## SiO2(101) (α-cristobalite, 4.9 single silanols/nm²), band of the C-H stretch of CH3 bonded to C (mixed with the antisymmetric C-H stretch of CH2 bonded to C and Zn; one mode per cell) at the reacting site after the step Hf-O-H* + ZnEt2 → Hf-O-ZnEt* + C2H6 (earlier: HfCl4 binds at O-H and loses Cl as HCl, then H2O replaces the grafted group's Cl with OH, releasing HCl (three times)), computational cell 1.6 nm² in area
r2SCAN+rVV10 results
remark: such values missed their lab check in r2SCAN+rVV10; the product may have lower forms
band position (harmonic approximation): 3057 cm⁻¹
anharmonic frequency (Morse estimate): 2923 cm⁻¹
ω_harm (D in place of H): 2262 cm⁻¹